DFT results

r2SCAN+rVV10 run on RbHgSiTe3 in C2/m finished: absolute value of the nuclear quadrupole coupling constant of mercury = 436 MHz, highest Hg NQR frequency = 220 MHz
HSE06 + SOC run on PdSi3P2 in P1, holes finished: thermopower at 900 K for a doping level of 1e+18 cm⁻³ = -28 uV/K
r2SCAN+rVV10 with HSE06 band edges run on tetragonal Ga2AsP(001) [zincblende (100)]/tetragonal BiOCl(001) heterointerface (remark: this method missed its lab check) finished: electron barrier from BiOCl into Ga2AsP = 1.82 eV
r2SCAN meta-GGA run on CuAu-type CuInS2, neutral v_{In} center, In-rich regime (remark: ends as Cu on In's site beside a vacancy of Cu) finished: defect formation enthalpy ΔH_f = 2.4 eV
r2SCAN+rVV10 with HSE06 band edges run on cubic Sc4C3(100)/sillenite-type Bi12GeO20(100) heterointerface (remark: this method missed its lab check) finished: electron barrier from Bi12GeO20 into Sc4C3 = 0.56 eV
r2SCAN + SOC run on Fe2PtAl in P4/mmm finished: Fe orbital moment for magnetization along the c axis = 0.061 μB, Pt orbital moment for magnetization along the c axis = 0.022 μB, Al orbital moment for magnetization along the c axis = -0.001 μB, Fe orbital magnetic moment (spin quantization axis along [110]) = 0.069 μB, Al orbital magnetic moment (spin quantization axis along [110]) = -0.002 μB
r2SCAN with HSE06 band edges run on BaHfN2 in P4/nmm, Nb_{Hf} center (remark: further charges may be stable) finished: (0/+) level relative to the valence band maximum = 2.16 eV, (0/+) level's depth below the conduction band minimum = 0.13 eV
HSE06 + SOC run on CdO in R3m, holes finished: thermopower at room temperature for a doping level of 1e+18 cm⁻³ = 619 uV/K, thermopower at room temperature for a doping level of 1e+19 cm⁻³ = 422 uV/K, thermopower at room temperature for a doping level of 1e+20 cm⁻³ = 234 uV/K, thermopower at room temperature for a doping level of 1e+21 cm⁻³ = 92 uV/K
r2SCAN with HSE06 band edges run on Ga2GeO5 in Cmcm, Sb on Ge's site, in the growth that favours it most (remark: further charges may be stable) finished: formation energy (E_F = E_g/2) = -0.34 eV
r2SCAN+U run on RbVF4·2H2O in C2/c, at 300 kelvin finished: heat-capacity-weighted relative anharmonic linewidth (% of phonon frequency) = 5.8
r2SCAN meta-GGA run on calcio-olivine (Ca2SiO4) finished: thermal expansion coefficient along the a axis at room temperature = 7.0 ×10⁻⁶ K⁻¹, axial thermal expansivity (1/b)(db/dT) at room temperature = 10.9 ×10⁻⁶ K⁻¹, coefficient of thermal expansion (CTE) in the c direction at room temperature = 6.1 ×10⁻⁶ K⁻¹ [observed: Ca2SiO4 (β, P21/c): linear thermal expansion coefficient = 14.4 10⁻⁶/K (mean)]
r2SCAN meta-GGA run on Zr3Pd2PtGa3 in P-6 finished: platinum electric field gradient (V_zz) = 8.61 ×10²¹ V/m², (V_xx − V_yy)/V_zz at the Pt site = 0.00
r2SCAN + SOC run on InTe2Se in P21/m (remark: The undoped crystal's own electrons and holes change the coefficient by 10 μV/K or more up to 10²¹ per cm³ at 300 K, up to 10²¹ at 600 K and up to 10²¹ at 900 K, and the second set's often at heavier doping and lower temperature too. Those values, of which some even have their sign reversed, hang on the overlap, and on giving electrons and holes the same relaxation time. r2SCAN can close a real gap) finished: intrinsic thermopower along the second most conductive direction at 600 K = -1 uV/K, intrinsic thermopower along the second most conductive direction at 900 K = -1 uV/K
r2SCAN meta-GGA run on PtAuSbO6 in C2/c finished: volume per atom = 12 Å³ per atom
r2SCAN+rVV10 run on TiN(001)/α-cristobalite-structured SiO2(111) stack (remark: this method failed a lab check: a work of adhesion's change between two substrates) finished: work of separation = 0.82 J/m^2, W_ad (capped at 2γ_metal) = 0.82 J/m^2, equilibrium wetting angle θ_eq = 123 degrees
r2SCAN meta-GGA run on Sr2Pt2In3 in C2/m finished: platinum electric field gradient (V_zz) = 17.4 ×10²¹ V/m², (V_xx − V_yy)/V_zz at the Pt site = 0.15
r2SCAN meta-GGA run on PdPtAgAl in P4mm finished: platinum electric field gradient (V_zz) = 11.0 ×10²¹ V/m², (V_xx − V_yy)/V_zz at the Pt site = 0.00
HSE06 + SOC run on In2HfS3 in P2_1/m, mobile holes (h⁺) finished: thermopower at 900 K for a doping level of 1e+19 cm⁻³ = -4 uV/K
r2SCAN meta-GGA run on Sr3ScTi2O9 in P-3m1 finished: T_C = 59 K
HSE06 + SOC run on CdZn4S5 in P3m1, electrons finished: peak relaxation-time-normalized power factor at room temperature = 1.6 ×10¹⁰ W/(m K² s), peak relaxation-time-normalized power factor at 600 K = 3.3 ×10¹⁰ W/(m K² s), peak relaxation-time-normalized power factor at 900 K = 4.8 ×10¹⁰ W/(m K² s)
r2SCAN + SOC run on Ni3Pt7Cu2 in Fmmm finished: Cu orbital moment for magnetization along the c axis = -0.005 μB, Cu orbital moment for magnetization along the a axis = -0.007 μB
r2SCAN meta-GGA run on RbVO3 in Pbcm, at 300 K finished: median τ of heat-carrying phonons along the direction of lowest κ = 1.7 ps
HSE06 + SOC run on vacancy-ordered double perovskite Cs2PtI6, mobile holes (h⁺) finished: thermopower at room temperature for a doping level of 1e+18 cm⁻³ = 625 uV/K, thermopower at room temperature for a doping level of 1e+19 cm⁻³ = 427 uV/K, thermopower at room temperature for a doping level of 1e+20 cm⁻³ = 238 uV/K, thermopower at room temperature for a doping level of 1e+21 cm⁻³ = 96 uV/K
r2SCAN with HSE06 band edges run on KAsF6 in R-3m, S_{F} center (remark: further charges may be stable) finished: (2+/3+) level relative to the valence band maximum = 1.87 eV